| formula | symmetry | case | method | work function [eV] |
|---|---|---|---|---|
| (110) Ti<sub>2</sub>In<sub>3</sub> surface | P4/m | 9.5-Å-thick slab | HSEsol | 4.24 |
| (11-20) GeSi<sub>6</sub>C surface | R3m | 5.5-Å-thick slab | PBEsol | 4.96 |